[GGA-PBEsol] Ni [Fm-3m] (remark: not checked against measurements): bulk Sharvin conductance per unit area in the [100] direction at 300 K = 1.94 ×10¹⁵ S/m²
[rev-vdW-DF2 on r2SCAN+rVV10 geometries] glassy SiO_x at x = 1.75 (Si40O70 structural model), one triplet O2 molecule, at one cell's lowest site, centred 3.11 Å from the nearest atom of the undisturbed glass, closest contact O to O 3.08 Å (remark: not checked against measurements; the glass is a bond-switching model; the search can miss sites where the gas takes an electron or reacts): incorporation energy E_inc (free-gas reference, negative means bound) = -0.25 eV
[r2SCAN with HSE06 band edges] zinc-blende CdS [F-43m], interstitial Pd, in the growth that favours it most, with chemical potentials relative to the elements of -0.14 eV for Pd (remark: a lower state may be missing; the defect may not keep this charge in a larger cell; an unsure finite-size correction; not checked against measurements): charge-state +3 formation energy (E_F at the VB maximum) = 0.96 eV
[r2SCAN+rVV10] bare (001) surface of C54-TiSi2, surface Si atom (bonded to 2 Si and 4 Ti, and to Si of the adsorbate; 0.2 Å below the adsorbate-free surface's top heavy atom) beside intact adsorbed SiH2(NHtBu)2, coverage 0.64 per nm² (remark: the thin slab distorts; the surface is metastable, as it has a lower form; at best metastable, as a reacted form is lower): min. Si-Si bond distance = 2.39 Å, longest Si–Si bond length = 2.45 Å, shortest Si–Ti bond = 2.50 Å, largest bond length d(Si–Ti) = 2.85 Å, bond length from surface Si to adsorbate Si = 2.39 Å
[HSE06 hybrid DFT] O_i near the a-HfO2/a-InGaZn4O7 interface, 1.6 Å into the amorphous HfO2 from interface 2, bonded to 1 O at charge +2, bonded to 1 Hf + 1 In + 2 Zn at charge -2 (remark: one site in one model; a metastable level; its depth differs with its charge; this method missed its lab check; includes rebonding): Franck–Condon (vertical) transition level from charge +1 to 0, above E_v of a-InGaZn4O7 = 3.29 eV, ionic relaxation energy in charge state 0 after a vertical transition from charge state +1 = 1.34 eV, Franck–Condon (vertical) transition level from charge 0 to +1, above E_v of a-InGaZn4O7 = 0.41 eV, ionic relaxation energy in charge state +1 after a vertical transition from charge state 0 = 1.54 eV, mass-weighted atomic displacement on charge capture or emission, ΔQ (+1/0) = 6.2 amu^½ Å
[RPBE//r2SCAN+rVV10] bare GaN(10-10) surface, reaction N2H4 → NHNH2* + H* (dissociative adsorption), 0.99 nm² cell (remark: r2SCAN+rVV10 missed its lab check on barriers): ΔE‡ (from the adsorbed state) = 0.13 eV, energy of the transition state above the separated reactants = -1.06 eV, activation energy for the back reaction = 0.59 eV
[rev-vdW-DF2] adsorbate-free Au(111) surface, ordered monolayer of the alkyne C12H5F17 (R-C≡CH → RCC* + ½ H2, R = 1H,1H,2H,2H-perfluorodecyl), 2.29 molecules per nm², 1 per cell (remark: this kind of calculation missed its lab check; such changes were mostly too negative; without the herringbone reconstruction): coating-induced work function change = -0.63 eV
[r2SCAN meta-GGA] anatase TiO2 [I41/amd], Co on Ti's site, net spin 1 μB at charge 0 and 2 μB at charge -1, in a metastable form at charge -1 (remark: the same atoms are lower as another defect; a lower electronic state was found; such barriers missed their lab check, and real ones can be far lower): classical activation energy for electron capture at charge 0, from the CC diagram = 0.04 eV, Marcus barrier for electron capture in charge state 0 = 0.04 eV
[r2SCAN meta-GGA] indium gallium oxide (amorphous, 1 In per 1 Ga), In atom (bonded to 6 O at 2.10 to 2.24 Å), defect-free, quenched sample 6 (remark: such values missed their lab check, which had only other elements; a learned potential made the glass): ¹¹⁵In quadrupolar coupling constant C_Q = 95 MHz, electric field gradient asymmetry parameter = 0.88
[RPBE//r2SCAN+rVV10] amorphous Si3N4 with 4.3 NH2 and 4.3 NH per nm², etch step (*N)3Si(NH2) + HF(g) + H2O(g) → (*N)2SiF(NH2) + *NH + H2O(g) (HF breaking the Si-N back bond, with H2O as the proton's relay), at the Si that starts bonded to N at 1.72, N at 1.75, N at 1.77 and N at 1.77 Å, whose 1.77 Å bond breaks, 1.16 nm² cell (remark: r2SCAN+rVV10 missed its lab check on barriers; a higher saddle may lie on the way; a lower path may exist; its edge-sharing tetrahedra may be unusually reactive; one patch of a glass that a learned potential made; one site of one small amorphous model; the product has a lower form; the surface is metastable, as it has a lower form): E(TS) − E(adsorbed products) = 1.77 eV
[r2SCAN+rVV10//rev-vdW-DF2] reaction Si2Cl6* → 2 SiCl3* on Si-terminated tetragonal MoSi2(112) precovered with 12.1 F per nm², 1.24 nm² cell (remark: the same calculation in rev-vdW-DF2 missed its lab check on clean surfaces' barriers; the surface itself rearranges; may include a further rebuilding of the surface; the clean surface's value is doubtful; only an estimate, as no saddle converged; it binds differently on the clean surface): E_TS(covered) − E_TS(clean), both relative to the gas phase = 2.25 eV
[HSE06 hybrid DFT] V_O + Cl near the interface of a-HfO2 on a-SiO2, 0.3 Å into the amorphous HfO2 from interface 1 (remark: one site in one model; this method missed its lab check): isotropic 177Hf hyperfine parameter at the most spin-polarized atom in charge state 0 = -37.8 MHz
[HSE06 hybrid DFT] theta-Al2O3, F(O)–Hf(Al) complex, charge -1, spin 1/2, on the O site with 3 Al at a mean 1.83 Å and the Al site with 6 O at a mean 1.93 Å, about C1 symmetry, nucleus: Al with 5 O at 1.85 to 2.03 Å, 2.86 Å from the atom with the most spin (remark: the isotropic part lacks core polarization): ²⁷Al Fermi contact coupling A_iso = 256 MHz, ²⁷Al anisotropic hyperfine constant b (A∥ = a + 2b) = 14.3 MHz
[RPBE//rev-vdW-DF2] CH3CCH on Ir(100) (remark: the same calculation in rev-vdW-DF2 missed its lab check): energy of adsorption (negative = exothermic) = -2.73 eV, formation energy referenced to gas-phase CH4 and H2 = 2.23 eV
[r2SCAN ΔSCF on r2SCAN+rVV10 geometries] (111) face of silicon in which each topmost atom carries one OH, Cl atom (in Cl3Zr; bonded to Zr; one of 3 alike) of reacted ZrCl4 (split into Cl3Zr (on O) and Cl (with no bond to the surface)), coverage 0.87 per nm² (remark: its lab check passed, but had no case like this; an idealized termination; other products may be lower): BE(Cl 2p3/2) relative to E_vac of the surface prior to adsorption (single-line experimental calibration) = 203.13 eV
[r2SCAN+rVV10] bromine-terminated germanium (111) with one Ge-Br bond per top-layer atom, etch step (*Ge)2GeBr2 + HBr(g) → (*Ge)GeBr3 + *GeH (HBr breaking the Ge-Ge back bond; once the site has reacted with 1 HBr), 1.25 nm² cell (remark: includes the strain of a crowded layer; its k-points omit Γ, so the gap may be too wide): highest occupied level of the slab relative to the vacuum level before reaction = -5.82 eV, vacuum-referenced lowest unoccupied eigenvalue of the slab prior to the step = -4.51 eV
[TASK on r2SCAN geometries] MgZnO2 (Pmc21) with Nb on 12.5% of the Mg sites (2.6×10²¹ cm⁻³), ordered alloy, periodic array of neutral dopants, at the undoped r2SCAN lattice, no spin-orbit coupling (remark: not checked against measurements): lowest majority-spin CBM sublevel shift (doped minus undoped) = -0.418 eV, spectral weight of the lowest-energy component of the split conduction band edge E_c for majority-spin electrons = 39 %, doping-induced shift of the second-lowest sublevel of the split conduction band edge (majority spin) = -0.351 eV, spectral weight of the second-lowest CBM-derived level (majority spin) = 55 %
[HSE06 ΔSCF on r2SCAN geometries] 4H-SiC [P63mc, no. 186], Ga(Si)–O(C) complex, 4H polytype, charge -1, on the C site with 4 Si at 1.89 Å and the Si site with 4 C at 1.89 to 1.90 Å, atom: Ga with 3 C at 1.98 to 2.08 Å and 1 O at 2.25 Å, part of the defect (remark: such values missed their lab check, which had only other elements): Ga 2p core-level shift with respect to Ga_Si in the -1 charge state = 0.13 eV
[r2SCAN+rVV10] bilayer of GaSe-type GaInSe2 (Se-In-Ga-Se from the bottom) on ZrSe2 in AbC AccA stacking, sites lettered from the bottom, anions in capitals, strained to a common lattice (remark: not checked against measurements): calculated band gap E_g = 1.0 eV
[PBEsol on HSE06 geometries] ferroelectric orthorhombic HfO2, C(O)–Ta(Hf) complex, charge 0, spin 1/2, on the O site with 3 Hf at a mean 2.10 Å, about C1 symmetry, nucleus: O with 2 Hf at 2.05 to 2.16 Å and 1 Ta at 2.11 Å, 2.69 Å from the atom with the most spin (remark: this charge is never the stable one; the electron may be partly the host's own): isotropic ¹⁷O hyperfine constant A_iso = -6.87 MHz, electron–nuclear dipolar coupling constant T for ¹⁷O (A∥ = A_iso + 2T) = -7.45 MHz, ¹⁷O nuclear quadrupole coupling e²Qq/h = 1.90 MHz, ∫(ρ↑ − ρ↓) dV over the atom's Voronoi cell = 0.047 electrons
[ωB97M-V//ωB97X-D3(BJ)] gas-phase dissociative electron attachment e⁻ + Sb(NEtMe)2(OH) → Sb(NEtMe)(OH) + NEtMe⁻ (remark: not checked against measurements): thermodynamic threshold (T = 0 K) = 1.84 eV
[rev-vdW-DF2] Si2Cl6 adsorbed on Si-terminated CoSi2(111) precovered with 3.6 CO per nm², 1.12 nm² cell: sum of net atomic Bader charges over the adsorbate = -0.01 e, work-function difference between the surface with and without the adsorbate = -0.32 eV, highest unscaled harmonic adsorbate frequency ω_max = 593 1/cm
[ωB97M-V/SMD//B3LYP-D4] the aqueous cleavage of the W-O bond of WO2(OH)-OWO2OH (a cluster model of WO3) by HF, 6 further explicit waters, etchant at 1 mol/L, a path on which the metal first binds the new group (remark: this method missed its lab check; includes the metal's uptake of water; the metal may hold too few waters; forms with a further bridge, which can be much lower, were left out): ΔG of the reactant complex vs. separated reactants (25 °C) = -59.6 kJ mol⁻¹, ΔG‡(TS1) vs. separated reactants (W–F formation + H transfer, 25 °C) = -35.9 kJ mol⁻¹, ΔG(INT1) at 25 °C relative to separated reactants (scissile bond intact, incoming non-water ligand coordinated to the metal) = -91.2 kJ mol⁻¹, Gibbs free energy change from the isolated reactants to the second transition state (hydrogen transfer) at 25 °C = -47.2 kJ mol⁻¹, free energy of intermediate 2, with the bond unbroken and a new non-aqua ligand on the metal centre, relative to the isolated reactants at 25 °C = -68.6 kJ mol⁻¹, TS3 free energy vs. free reactants (W-O bond rupture, 25 °C) = -28.8 kJ mol⁻¹
[r2SCAN ΔSCF on r2SCAN+rVV10 geometries] bare wurtzite ZnO(10-10), F atom (bonded to 2 Zn of the surface) of the adsorbed product of the step WF6 → WF5* + F*, coverage 0.75 per nm² (remark: not checked against measurements; the product may have lower forms): ΔBE(F 1s) vs. F bonded to W in WF6(g) = -4.42 eV, initial-state contribution to the F 1s core-level shift relative to F bonded to W in gas-phase WF6 = -3.07 eV, final-state effect on the F 1s core-electron binding energy shift from F bonded to W in gaseous WF6 = -1.35 eV
[LC-ωPBE-D3(BJ)/SMD//B3LYP-D4] the aqueous cleavage of the Sc-O bond of Sc(OH)2(H2O)-OSi(OH)3 (a cluster model of a silicate of Sc) by F⁻, 3 further explicit waters, etchant at 1 mol/L, an alternative to the lowest path found, a path on which the metal first binds the new group (remark: this method missed its lab check; the metal has fewer neighbors than in many solids, so may react far more easily than its film; the metal may hold too few waters; ωB97M-V's barriers on metals are below measured ones; forms with a further bridge, which can be much lower, were left out): ΔG‡ at 25 °C (maximum rise in G from the reactants or any prior minimum) = 49.4 kJ mol⁻¹
[r2SCAN meta-GGA] (Ga, Gd)-codoped w-AlN with Ga on 4.17% and Gd on 4.17% of cation sites, stress-free, one quasi-random Al44Ga2Gd2N48 cell (remark: not checked against measurements): cell length a = 3.142 Å, c = 5.026 Å
[DD-r2SCAN] InP, Nb(In) defect, net spin 1 μB at charge +1 and 2 μB at charge 0 (remark: such barriers missed their lab check, and real ones can be far lower): classical activation energy for electron capture at charge +1, from the CC diagram = 0.96 eV, Marcus barrier for electron capture in charge state +1 = 0.90 eV, hole capture barrier from Marcus theory (initial charge state 0) = 0.42 eV
[r2SCAN+rVV10] (100)-oriented LiF surface, ligand transfer F* + SiH2Cl2 → Cl* + SiH2FCl, which hands Cl to a top Li atom (originally bonded to 5 F), 1.18 nm² cell (remark: this method missed its lab check on barriers; a higher saddle may lie on the way; a lower path may exist; the saddle may be that of another motion): barrier height measured from the adsorbed state = 1.05 eV, ΔE_TS (relative to the separated reactants) = 0.70 eV, reverse reaction barrier with the products still adsorbed = 1.29 eV, overall barrier height with desorption, max(E_j − E_i) for state j after state i = 1.05 eV
[HSE06 + transition-state theory with a kT/h prefactor] O vacancy near the SiO2/polar-Al0.25Ga0.75N interfaces, 5.9 Å into the amorphous SiO2 from interface 1, the metal face, (0001), of Al0.25Ga0.75N against SiO2, total charge 0, reaction: among the atoms of Si-Si + H2, a step that breaks H-H and forms Si-H and Si-H (remark: one path at one site in one model; a more direct path may be much lower; may include a change elsewhere in the stack; the reactants have a lower arrangement; not checked against measurements): log10 of the zero-point-energy-corrected forward reaction frequency in Hz (s⁻¹) at 125 °C = -6.5, log10 of the zero-point-energy-corrected forward reaction frequency in Hz (s⁻¹) at 400 °C = 1.7
[ωB97X-D3(BJ)] post-reaction complex for the gas-phase ligand metathesis InHCl2 + AlH3 → InH2Cl + AlH2Cl, singlet: entropy relative to the separated reactants at 298 K and 1 bar = -141.4 J/(mol K), d(In–Al) of the additional bond between the reactants = 2.97 Å, In–Al Mayer BO (additional inter-reactant bond) = 0.19, d(In–H) of the additional bond between the reactants = 1.90 Å, In–H Mayer BO (additional inter-reactant bond) = 0.41, d(Cl–Al) of the additional bond between the reactants = 2.23 Å
[r2SCAN-D4/SMD//B3LYP-D4] reaction of HCl with Y(OH)2(H2O)–OY(OH)2(H2O) (model compound for Y2O3) that cleaves the Y–O linkage in aqueous solution, 3 further explicit waters, etchant at 1 mol/L, its parts already together, an alternative to the lowest path found, a path on which the metal first binds the new group (remark: this method missed its lab check; the metal has fewer neighbors than in many solids, so may react far more easily than its film; the metal may hold too few waters; ωB97M-V's barriers on metals are below measured ones; forms with a further bridge, which can be much lower, were left out): ΔG‡ at 25 °C (maximum rise in G from the reactants or any prior minimum) = 48.9 kJ mol⁻¹
[a collision-limit estimate on r2SCAN-D4//PBE0-D3(BJ)] gas-phase reaction Mo(CO)5(PH3) → Mo(CO)4(PH3) + CO (remark: not checked against measurements): log10 of an upper bound on the high-pressure rate constant in s⁻¹ at 200 °C = -1.0, log10 of an upper bound on the high-pressure rate constant in s⁻¹ at 300 °C = 2.3, log10 of an upper bound on the high-pressure rate constant in s⁻¹ at 400 °C = 4.7